First-principles data

According to RPBE, a (101)-oriented surface of Pd3CuS [Cc] has a H adsorption energy (RPBE) of -0.47 eV. According to RPBE, a (111)-oriented surface of Mg2MnTiN4 [P2/m] (slab: large) (remark: relaxed again into space group C2/m) has a H adsorption energy (RPBE) of -0.74 eV, a Cl adsorption energy (RPBE) of -0.24 eV and a RPBE adsorption energy difference E_ads(H) − E_ads(Cl) of -0.50 eV. According to RPBE, the (112) surface of MoFe3Pt4 [P4/mmm] (slab: large) has a H adsorption energy (RPBE) of -0.32 eV, a N adsorption energy (RPBE) of -0.31 eV and a RPBE adsorption energy difference E_ads(H) − E_ads(N) of 0.00 eV. At the RPBE level, a (01-12)-oriented surface of Li2Fe3Ni18B6 [R-3m] shows a H adsorption energy (RPBE) of -0.58 eV, a DFT-RPBE OH adsorption energy of -0.76 eV and a RPBE adsorption energy difference ΔE_H − ΔE_OH of 0.17 eV. According to RPBE, the (10-2) surface of Li4CoNi2CuSn4 [P21/m] has a H adsorption energy (RPBE) of -0.61 eV. According to RPBE, the (24-1) surface of Mo15N16 [Cm] has a H adsorption energy (RPBE) of -0.61 eV, a N adsorption energy (RPBE) of -0.45 eV and a RPBE adsorption energy difference E_ads(H) − E_ads(N) of -0.15 eV. According to RPBE, the (001) surface of V8GeSi8As7 [P4mm] (slab: large) has a H adsorption energy (RPBE) of 0.10 eV, a DFT-RPBE OH adsorption energy of 0.04 eV and a RPBE adsorption energy difference ΔE_H − ΔE_OH of 0.06 eV. At the RPBE level, a (111)-oriented surface of MgCo2Ga4Ge [P2] shows a H adsorption energy (RPBE) of -0.25 eV. At the RPBE level, a (001)-oriented surface of V4CoNi3Cu4 [P2/m] (slab: large) shows a H adsorption energy (RPBE) of -0.14 eV, a S adsorption energy (RPBE) of -0.89 eV and a RPBE adsorption energy difference E_ads(H) − E_ads(S) of 0.75 eV. According to RPBE, a (105)-oriented surface of Cs5HgCl4 [P4/mmm] (remark: relaxed again to a c axis 8% longer than its try's) has a H adsorption energy (RPBE) of 0.08 eV, a DFT-RPBE OH adsorption energy of -1.02 eV and a RPBE adsorption energy difference ΔE_H − ΔE_OH of 1.11 eV. According to RPBE, a (001)-oriented surface of V4Ni12Cu3Zn [P2_1/m] has a H adsorption energy (RPBE) of -0.18 eV, a S adsorption energy (RPBE) of -0.95 eV and a RPBE adsorption energy difference E_ads(H) − E_ads(S) of 0.77 eV. At the RPBE level, HfZnAs2 [I-42d] shows a H adsorption energy (RPBE) of -0.48 eV.